Simulation summary

When the neutral V(Sb) defect (site 1 of 2) in monoclinic ordered InAs0.4Sb0.6 in C2/m (30-atom cell, from the pure elements) is calculated with HSE06 (remark: doubtful: it includes the strain energy of another functional's geometry), the defect formation enthalpy ΔHf is -0.2 eV.